First-principles data

r2SCAN+D3(BJ) gives Mg4CuO5 in I4/mmm a density of states within about 0.4 eV of the Fermi energy of 0.104 states/eV per atom, a near-E_F spin polarization of -85.48 % and a largest atomic spin magnetic moment of 0.650 μ_B.

r2SCAN gives the (100) facet of double perovskite Sr2CuOsO6 (10.7 Å thin film) a surface energy γ of 0.94 J m⁻².